Crystal & System & Functional & Remark & Smallest-magnitude principal value of the ⁶⁹Ga hyperfine tensor [MHz] & Gallium-69 hyperfine parameter along the principal axis of second-strongest coupling [MHz] & ⁶⁹Ga principal hyperfine coupling constant (largest in magnitude) [MHz] \\
\hline
GaN & phosphorus–iron defect pair ($\mathrm{P_{N}}$–$\mathrm{Fe_{Ga}}$), charge -1, spin 2, about Cs symmetry, nucleus: Ga with 4 N at 1.90 to 1.96 Å, 3.27 Å from the atom with the most spin, mean of 2 alike & HSE06 & the isotropic part lacks core polarization & 7.06 & 7.87 & 9.43 \\